DFT results

Calculations on the splitting of Ta(C2H5)Br4* into TaBr4* and C2H5* on the Al3Ta(110) surface with aluminum as the outermost layer with RPBE//rev-vdW-DF2 (remark: this method puts whole depositions too far uphill) yield a ΔrE for separately adsorbed species of -1.08 eV. Calculations on the bond-breaking step that turns adsorbed CH3NCH2 into adsorbed CH3NCH plus hydrogen adatom on Al/Co-terminated CoAl(110) with r2SCAN+rVV10//rev-vdW-DF2 (remark: not checked against measurements; the slab's lower magnetic state isn't used) yield a ΔrE for separately adsorbed species of -0.55 eV. Calculations on the reaction N-H* + MoO2Cl2 → N-MoOCl2(OH)* on TiN(111) fully covered by NH groups sitting where the next N atoms would be (surface cell area 0.93 nm²) with RPBE//r2SCAN+rVV10 (remark: not checked against measurements) yield a reaction energy from the separated reactants to the adsorbed products, with the surface annealed of 0.17 eV. Calculations on the reaction RuO(Cp)* → RuO* + (Cp)* on Ru(10-11) with optB88-vdW//rev-vdW-DF2 (remark: this method puts whole depositions too far uphill) yield a ΔrE for separately adsorbed species of -0.28 eV. Calculations on the reaction Mo(CH3C(CH2)(CH3)N)* → Mo* + CH3C(CH2)(CH3)N* on Si-terminated hexagonal MoSi2(10-11) with RPBE//rev-vdW-DF2 (remark: this method puts whole depositions too far uphill) yield a ΔrE for separately adsorbed species of 1.00 eV. With rev-vdW-DF2//r2SCAN+rVV10, we obtain for the reaction N-H* + Ru(dmpd)2 → N-Ru(dmpd)* + Hdmpd (Ru(dmpd)2 = bis(2,4-dimethylpentadienyl)ruthenium) at a full inhibitor layer of acetic acid (bound by AcOH + NH2* → C2H3O2* + NH3; 4.3 per nm²), less one molecule per cell, on amorphous Si3N4 with 4.3 NH2 and 4.3 NH per nm² (1.16 nm² cell) (remark: not checked against measurements; its edge-sharing tetrahedra may be unusually reactive; one patch of a glass that a learned potential made; the slab has a lower form) a ΔEr for non-interacting reactants going to non-interacting products of 1.27 eV. With r2SCAN+rVV10, we obtain for the reaction [O]* + MoO2Cl2 → Cl* + [O]MoO2Cl* at a full inhibitor layer of CF3COOH (bound by CF3COOH → C2OF3* + O* + ½ H2; 3.9 per nm²) on Mo (110), bare (surface cell area 1.54 nm²) (remark: not checked against measurements) a reaction energy before product desorption, relative to the separated reactants of -0.68 eV and a ΔEr for non-interacting reactants going to non-interacting products of 3.56 eV. Calculations on the reaction B (second layer) + Ge (top layer) → B (top layer) + Ge (second layer) (direct exchange between the top two layers; the two bonded atoms swap places directly, with no adatom or vacancy to help) on clean Ge(001)-2×1 (2.56 nm² cell) with RPBE//r2SCAN+rVV10 (remark: not checked against measurements; a bare dimer is flat rather than buckled in some state) yield a reaction energy (ΔE_rxn) of 0.33 eV and a ΔE_rxn, product at the best site found of 0.18 eV.